Simulation summary

HSE06 run on cubic zinc monosulfide, interstitial potassium finished: d_NN(K–S) at q = 0 = 2.65 Å
r²SCAN+rVV10 run on OH/H2O-terminated AlN(0001) (3:1, one ligand on every top Al) after HF adsorption at 2.0 nm⁻², 1.00 nm² cell (remark: a rebuilt layer, which a real surface needn't reach; from a provisional projection; the polar slab has an unscreened field; the starting surface has a lower form) finished: back-bond strength as mean ICOHP before modification, Al–N bonds that stay intact at surface Al bonding to 1 added F = -5.86 eV, mean ICOHP of the intact Al–N back bonds after modification, for surface Al bonded to 1 added F = -5.61 eV